{"compound": "diamond cubic Si", "space_group": "Fd-3m", "system": "Au on Si's site next to Ga on Si's site, charge +1, spin 1/2, about Cs symmetry, nucleus: Ga with 3 Si at 2.39 to 2.40 Å and 1 Au at 2.64 Å, part of the defect, 4.08 Å from the atom with the most spin", "method": "PBEsol on HSE06 geometries", "remark": "the isotropic part lacks core polarization", "isotropic ⁶⁹Ga hyperfine coupling a [MHz]": -16.3, "axial ⁶⁹Ga hyperfine coupling b (A∥ = a + 2b) [MHz]": 6.13}
{"compound": "wurtzite GaN", "system": "complex of Mn on the Ga site and F on the N site (Mn_Ga–F_N), charge -1, spin 5/2, about C1 symmetry, nucleus: Ga with 3 N at 2.00 to 2.06 Å, 3.08 Å from the atom with the most spin", "method": "HSE06", "remark": "the isotropic part lacks core polarization", "isotropic ⁶⁹Ga hyperfine coupling a [MHz]": -8.82, "axial ⁶⁹Ga hyperfine coupling b (A∥ = a + 2b) [MHz]": 0.62}
{"compound": "beta-Ga2O3", "space_group": "C2/m", "system": "Ca on the Ga site (Ca_Ga), charge +1, spin 1, on the Ga site with 6 O at a mean 2.00 Å, about C1 symmetry, nucleus: Ga with 4 O at 1.81 to 1.91 Å, 1.91 Å from the atom with the most spin", "method": "r2SCAN on HSE06 geometries", "remark": "the isotropic part lacks core polarization; in a test radical the isotropic part was over 25% off the all-electron value", "isotropic ⁶⁹Ga hyperfine coupling a [MHz]": -37.8, "axial ⁶⁹Ga hyperfine coupling b (A∥ = a + 2b) [MHz]": 0.77}
{"compound": "ZB GaAs", "system": "complex of a vacancy on the As sublattice and Si on the Ga site (V_As–Si_Ga), charge +1, spin 1/2, about Cs symmetry, nucleus: Ga with 4 As at 2.44 to 2.49 Å, 4.04 Å from the atom with the most spin, mean of 2 alike", "method": "PBEsol on HSE06 geometries", "remark": "this charge is never the stable one; the isotropic part lacks core polarization", "isotropic ⁶⁹Ga hyperfine coupling a [MHz]": 81.7, "axial ⁶⁹Ga hyperfine coupling b (A∥ = a + 2b) [MHz]": 7.28}
{"compound": "3C-GaP", "system": "complex of H in an interstitial position and Mg on the Ga site (H_i–Mg_Ga), charge -1, spin 1/2, about Cs symmetry, nucleus: Ga with 4 P at 2.37 to 2.49 Å, with the most spin", "method": "DD-PBE0 on HSE06 geometries", "remark": "this charge is never the stable one; the isotropic part lacks core polarization", "isotropic ⁶⁹Ga hyperfine coupling a [MHz]": 1458, "axial ⁶⁹Ga hyperfine coupling b (A∥ = a + 2b) [MHz]": 43.9}
{"compound": "monoclinic ZrO2", "space_group": "P21/c", "system": "complex of Ta on the Zr site and Ga on the Zr site (Ta_Zr–Ga_Zr), charge +1, spin 1/2, about C1 symmetry, nucleus: Ga with 6 O at 1.91 to 2.15 Å, part of the defect, 2.15 Å from the atom with the most spin", "method": "HSE06", "remark": "a lower, rearranged state exists; the isotropic part lacks core polarization", "isotropic ⁶⁹Ga hyperfine coupling a [MHz]": -43.2, "axial ⁶⁹Ga hyperfine coupling b (A∥ = a + 2b) [MHz]": -0.73}
{"compound": "InGaZnO4", "space_group": "P2/m", "system": "complex of a vacancy on the In sublattice and N on the O site (V_In–N_O), Ga and Zn ordered in rows, charge +1, spin 1/2, on the In site with 6 O at a mean 2.19 Å and the O site with 1 Ga and 3 In at a mean 2.15 Å, about C1 symmetry, nucleus: Ga with 5 O at 1.86 to 2.11 Å, 2.95 Å from the atom with the most spin", "method": "PBEsol on HSE06 geometries", "remark": "the isotropic part lacks core polarization", "isotropic ⁶⁹Ga hyperfine coupling a [MHz]": 37.1, "axial ⁶⁹Ga hyperfine coupling b (A∥ = a + 2b) [MHz]": 2.13}